DFT results

r2SCAN meta-GGA run on CaRuO4 (I41/amd), -3% biaxial strain in the (001) plane finished: cell parameter a = 7.155 angstrom, unit-cell parameter c = 6.659 angstrom, density = 3.997 g/cm^3, mean distance to the closest neighbouring atom = 1.852 angstrom, shortest Ru–X distance (X in the first shell) = 1.764 angstrom, maximum distance from Ru to its first-shell neighbors = 1.764 angstrom
r2SCAN meta-GGA run on orthorhombic Cs2CaClI3 (Immm) finished: cell parameter a = 5.403 angstrom, b-axis lattice constant = 6.145 angstrom, unit-cell parameter c = 19.68 angstrom, density = 3.670 g/cm^3, mean distance to the closest neighbouring atom = 3.220 angstrom
HSE06 hybrid DFT run on orthorhombic ordered AlP0.625As0.375 (Amm2), Amm2 ordering, 38% unlike pairs finished: cell parameter a = 3.928 angstrom, b-axis lattice constant = 7.856 angstrom, unit-cell parameter c = 22.18 angstrom, density = 2.889 g/cm^3, mean distance to the closest neighbouring atom = 2.394 angstrom
r2SCAN meta-GGA run on trigonal NiCu10Al3 (P3m1) finished: cell parameter a = 2.624 angstrom, unit-cell parameter c = 28.46 angstrom, density = 7.585 g/cm^3, mean distance to the closest neighbouring atom = 2.527 angstrom, shortest Cu–X distance (X in the first shell) = 2.488 angstrom, maximum distance from Cu to its first-shell neighbors = 2.624 angstrom